NaLi2AcBi2 (space group P-3m1), at 300 K / r2SCAN+rVV10 / lattice thermal conductivity along the a axis within a single 100 nm grain 3.0 W/m·K / single-grain lattice thermal conductivity κl (b axis, 100 nm grain) 3.0 W/m·K / c-axis lattice thermal conductivity of a single 100 nm grain 1.8 W/m·K
BiSr₄AsO (space group I4mm, No. 107), at a temperature of 300 K / r2SCAN+rVV10 / lattice thermal conductivity along the a axis within a single 100 nm grain 1.6 W/m·K / single-grain lattice thermal conductivity κl (b axis, 100 nm grain) 1.6 W/m·K / c-axis lattice thermal conductivity of a single 100 nm grain 1.0 W/m·K
CaRbBr₃ (space group Pnma, No. 62), at a temperature of 300 K / r2SCAN+rVV10 / lattice thermal conductivity along the a axis within a single 100 nm grain 0.65 W/m·K / single-grain lattice thermal conductivity κl (b axis, 100 nm grain) 0.66 W/m·K / c-axis lattice thermal conductivity of a single 100 nm grain 0.56 W/m·K
Sr₆YMnB₆O₁₈ (space group P1̄, No. 2), at a temperature of 600 K / r2SCAN+U / lattice thermal conductivity along the a axis within a single 100 nm grain 1.2 W/m·K / single-grain lattice thermal conductivity κl (b axis, 100 nm grain) 1.2 W/m·K / c-axis lattice thermal conductivity of a single 100 nm grain 1.1 W/m·K
PtK₂As₂ (space group Cmcm, No. 63), at a temperature of 300 K / r2SCAN+rVV10 / lattice thermal conductivity along the a axis within a single 100 nm grain 0.49 W/m·K / single-grain lattice thermal conductivity κl (b axis, 100 nm grain) 0.42 W/m·K / c-axis lattice thermal conductivity of a single 100 nm grain 0.65 W/m·K
Pt2SeS3 (space group C2/m), at 600 K / r2SCAN+rVV10 / lattice thermal conductivity along the a axis within a single 100 nm grain 8.3 W/m·K / single-grain lattice thermal conductivity κl (b axis, 100 nm grain) 24 W/m·K / c-axis lattice thermal conductivity of a single 100 nm grain 18 W/m·K
Ba₄OBr₆ (space group P6₃mc, No. 186), at a temperature of 300 K / r2SCAN+rVV10 / lattice thermal conductivity along the a axis within a single 100 nm grain 0.61 W/m·K / single-grain lattice thermal conductivity κl (b axis, 100 nm grain) 0.61 W/m·K / c-axis lattice thermal conductivity of a single 100 nm grain 0.57 W/m·K
Gd2Ge2O7 (space group P41212), at 600 K / r2SCAN / lattice thermal conductivity along the a axis within a single 100 nm grain 1.5 W/m·K / single-grain lattice thermal conductivity κl (b axis, 100 nm grain) 1.5 W/m·K / c-axis lattice thermal conductivity of a single 100 nm grain 1.9 W/m·K
melilite-type Be₂Sm₂GeO₇, at a temperature of 300 K / r2SCAN / lattice thermal conductivity along the a axis within a single 100 nm grain 3.8 W/m·K / single-grain lattice thermal conductivity κl (b axis, 100 nm grain) 3.8 W/m·K / c-axis lattice thermal conductivity of a single 100 nm grain 3.5 W/m·K
ScIn3S6 (space group R3), at 300 K / r2SCAN / lattice thermal conductivity along the a axis within a single 100 nm grain 1.7 W/m·K / single-grain lattice thermal conductivity κl (b axis, 100 nm grain) 1.7 W/m·K / c-axis lattice thermal conductivity of a single 100 nm grain 1.9 W/m·K
GaO (space group P4₁2₁2, No. 92), at a temperature of 300 K / r2SCAN / lattice thermal conductivity along the a axis within a single 100 nm grain 4.2 W/m·K / single-grain lattice thermal conductivity κl (b axis, 100 nm grain) 4.2 W/m·K / c-axis lattice thermal conductivity of a single 100 nm grain 6.2 W/m·K
CaGeSe₂ (space group Pmn2₁, No. 31), at a temperature of 300 K / r2SCAN+rVV10 / lattice thermal conductivity along the a axis within a single 100 nm grain 2.0 W/m·K / single-grain lattice thermal conductivity κl (b axis, 100 nm grain) 0.72 W/m·K / c-axis lattice thermal conductivity of a single 100 nm grain 1.7 W/m·K
CoTeO3 (space group Pnma), at 600 K / r2SCAN+U / lattice thermal conductivity along the a axis within a single 100 nm grain 1.6 W/m·K / single-grain lattice thermal conductivity κl (b axis, 100 nm grain) 2.1 W/m·K / c-axis lattice thermal conductivity of a single 100 nm grain 1.5 W/m·K
Ga₂Cu₂TeSe₃ (space group C2, No. 5), at a temperature of 300 K / r2SCAN / lattice thermal conductivity along the a axis within a single 100 nm grain 3.1 W/m·K / single-grain lattice thermal conductivity κl (b axis, 100 nm grain) 3.0 W/m·K / c-axis lattice thermal conductivity of a single 100 nm grain 3.1 W/m·K
CoTe₆O₁₃ (space group P1̄, No. 2), at a temperature of 300 K / r2SCAN+U / lattice thermal conductivity along the a axis within a single 100 nm grain 1.3 W/m·K / single-grain lattice thermal conductivity κl (b axis, 100 nm grain) 1.3 W/m·K / c-axis lattice thermal conductivity of a single 100 nm grain 1.2 W/m·K
Ga₃AgAs₂Se₂ (space group P4̄m2, No. 115), at a temperature of 600 K / r2SCAN / lattice thermal conductivity along the a axis within a single 100 nm grain 1.2 W/m·K / single-grain lattice thermal conductivity κl (b axis, 100 nm grain) 1.2 W/m·K / c-axis lattice thermal conductivity of a single 100 nm grain 0.41 W/m·K
ScYO₃ (space group P6₃cm, No. 185), at a temperature of 300 K / r2SCAN / lattice thermal conductivity along the a axis within a single 100 nm grain 7.0 W/m·K / single-grain lattice thermal conductivity κl (b axis, 100 nm grain) 7.0 W/m·K / c-axis lattice thermal conductivity of a single 100 nm grain 5.6 W/m·K
perovskite ScNdO₃, at a temperature of 600 K / r2SCAN / lattice thermal conductivity along the a axis within a single 100 nm grain 2.0 W/m·K / single-grain lattice thermal conductivity κl (b axis, 100 nm grain) 2.1 W/m·K / c-axis lattice thermal conductivity of a single 100 nm grain 2.2 W/m·K
AgFeF5 (space group C2/c), at 300 K / r2SCAN+U / lattice thermal conductivity along the a axis within a single 100 nm grain 2.1 W/m·K / single-grain lattice thermal conductivity κl (b axis, 100 nm grain) 2.4 W/m·K / c-axis lattice thermal conductivity of a single 100 nm grain 2.1 W/m·K
MoNd₂O₆ (space group I4₁/acd, No. 142), at a temperature of 300 K / r2SCAN / lattice thermal conductivity along the a axis within a single 100 nm grain 3.2 W/m·K / single-grain lattice thermal conductivity κl (b axis, 100 nm grain) 3.2 W/m·K / c-axis lattice thermal conductivity of a single 100 nm grain 1.7 W/m·K
SmBi2O4Cl (space group P4/mmm), at 600 K / r2SCAN / lattice thermal conductivity along the a axis within a single 100 nm grain 3.6 W/m·K / single-grain lattice thermal conductivity κl (b axis, 100 nm grain) 3.6 W/m·K / c-axis lattice thermal conductivity of a single 100 nm grain 0.59 W/m·K
AlSiO₃ (space group P3̄1m, No. 162), at a temperature of 600 K / r2SCAN / lattice thermal conductivity along the a axis within a single 100 nm grain 19 W/m·K / single-grain lattice thermal conductivity κl (b axis, 100 nm grain) 19 W/m·K / c-axis lattice thermal conductivity of a single 100 nm grain 7.7 W/m·K
P2TeO7 (space group P-1), at 300 K / r2SCAN+rVV10 / lattice thermal conductivity along the a axis within a single 100 nm grain 2.1 W/m·K / single-grain lattice thermal conductivity κl (b axis, 100 nm grain) 2.2 W/m·K / c-axis lattice thermal conductivity of a single 100 nm grain 1.6 W/m·K
NaGeNbO5 (space group P21/c), at 300 K / r2SCAN / lattice thermal conductivity along the a axis within a single 100 nm grain 1.8 W/m·K / single-grain lattice thermal conductivity κl (b axis, 100 nm grain) 1.9 W/m·K / c-axis lattice thermal conductivity of a single 100 nm grain 1.9 W/m·K